Computed values

[r2SCAN meta-GGA] zinc-blende GaAs (F-43m), Si on Ga's site, charge +1 (remark: such values missed their lab check; one k-point can split like atoms by about 0.3 eV): mean initial-state As 3d binding energy shift of 4 atoms at 2.4 Å from the defect centre, relative to the pristine crystal = 0.58 eV